DFT results

- CuGaSTe (Pm), ultrathin sheet, 2-layer: PBE+D3(BJ) density of electronic states g(E) within roughly 0.2 eV on either side of the Fermi level 0.473 states/eV per atom